PET-OMat-S (machine-learned potential) predicts that LuInSe2 [R3m, #160] has an arithmetic mean of the Voigt and Reuss shear moduli of 18.90 GPa, an E_VRH of 48.57 GPa, a C11 of 64.25 GPa, a C12 of 21.83 GPa, a C13 of 23.43 GPa and a C33 of 74.11 GPa.
PBEsol predicts that K2LiIrCl6 [I4/m] has an arithmetic mean of the Voigt and Reuss shear moduli of 9.75 GPa, an E_VRH of 26.14 GPa, a C11 of 46.68 GPa, a C12 of 18.32 GPa and a C13 of 20.90 GPa.